First-principles data

Compound & Symmetry & System & Theory & Remark & Result \\
\hline
TcAs3 & Pnma & (301) surface & r2SCAN & - & surface energy per unit area 1.1 J m-2 \\
ZnIn2P2Te & #31 & - & r2SCAN+rVV10 & - & formation energy per atom -0.4 eV/atom \\
CaNiO2 & #227 & - & r2SCAN+U & - & G 87 GPa; E-modulus 220 GPa \\
NbV5Zn2 & P-4m2 & - & r2SCAN & the magnetic order is undecided & magnetic moment 0.0 Bohr magnetons per atom \\
Nb2WCoB3 & Cmcm & (001) surface & r2SCAN & - & workfunction 4.2 eV \\
Hf3ZrCrFeAl6 & #160 & - & r2SCAN & the magnetic order is undecided & magnetic moment 0.3 Bohr magnetons per atom \\
Co3Ni4Pt (112) surface & #47 & - & r2SCAN & - & workfunction 5.0 eV \\
K3SrF5 & #63 & - & r2SCAN & - & crystal density 2.86 g/cm^3; energy relative to competing phases 73 meV per atom; cohesive energy (E_coh) 4.26 eV/atom \\
CuAl3O5 & #31 & - & r2SCAN & - & formation energy per atom -2.8 eV/atom \\
Y3NiBSe7 & P63 & - & HSE06 & - & calculated E_g 2.1 eV \\
Bi2GeSe4 & #166 & - & r2SCAN+rVV10 & - & K_0 38 GPa \\
α-Al2O3 & #167 & - & derived from r2SCAN and from AFQMC on cohesion (with the RPA's size correction) & - & AFQMC cohesive energy per unit volume 0.761 eV/Å³ \\
GaCrMoTe4 & #2 & - & r2SCAN+rVV10 & the magnetic order is undecided & maximum atomic magnetic moment μ_max 3.50 μ_B; saturation magnetisation μ_0M_s 0.20 T; magnitude of the spin polarisation P at the Fermi energy 54 % \\
Mn2Ga2AlSi & #25 & - & r2SCAN & - & V/N 14 Å^3/atom \\
NaSbBrF3 & #155 & - & diffusion Monte Carlo on cohesion (with LDA's fixed nodes) & - & cohesive energy E_coh from diffusion quantum Monte Carlo 3.48 eV/atom \\
LaYIrO5 & #4 & - & r2SCAN & - & crystal density 8.36 g/cm^3; energy relative to competing phases 80 meV per atom; cohesive energy (E_coh) 6.34 eV/atom; N(E_F) 0.23 per eV per atom \\
Ru3Ge & #4 & - & r2SCAN & - & formation energy per atom -0.1 eV/atom \\
Be2(NO3)3F & #5 & - & r2SCAN+rVV10 & - & formation energy per atom -1.1 eV/atom \\
ScIn3N4 & P63mc & - & HSE06 & - & calculated lowest direct bandgap 2.21 eV \\
Co2Ni3In & P21/m & - & r2SCAN & - & V/N 12 Å^3/atom \\
Li2Zn6FeGaO8(CO3)2 & #7 & - & r2SCAN+U & - & formation energy per atom -1.8 eV/atom \\
MgSb2SiTe6 & P-1 & - & r2SCAN+rVV10 & - & crystal density 5.65 g/cm^3; energy relative to competing phases 35 meV per atom; cohesive energy (E_coh) 3.00 eV/atom; N(E_F) 0.35 per eV per atom \\
MgBe2WN4 & #121 & - & r2SCAN+rVV10 & - & V/N 10 Å^3/atom \\
TeI2 & I41/amd & - & r2SCAN+rVV10 & - & magnetic moment 0.0 Bohr magnetons per atom \\